Simulation summary

## Ru(0001), with a quarter layer of O in hcp hollows (2×2), surface Ru atom (bonded to H and 9 Ru, and to Se of the adsorbate; 1.1 Å below the adsorbate-free surface's top heavy atom) beside reacted H2Se (split into HSe (on Ru) and H (on Ru)), coverage 0.99 per nm²
r2SCAN ΔSCF on r2SCAN+rVV10 geometries results
remark: its lab check passed, but had no case like this; other products may be lower
ruthenium 3d5/2 electron binding energy below the Fermi level after calibration against a single experimental peak: 279.65 eV
Ru 3d5/2 binding energy shift relative to the substrate peak: -0.35 eV
initial-state term of ΔEB(Ru 3d5/2) relative to the substrate line: -0.32 eV
ΔBE_final(Ru 3d5/2) vs. substrate peak: -0.03 eV

## clean RuAl(110) slab, surface Ru atom (bonded to 6 Al and 4 Ru, and to O of the adsorbate; 0.1 Å above the adsorbate-free surface's top heavy atom) beside intact adsorbed SiMe3(OH), coverage 1.00 per nm²
RPBE ΔSCF on r2SCAN+rVV10 geometries results
remark: its lab check passed, but had no case like this; its calibration, in a metal, may not carry over
ruthenium 3d5/2 electron binding energy below the Fermi level after calibration against a single experimental peak: 278.80 eV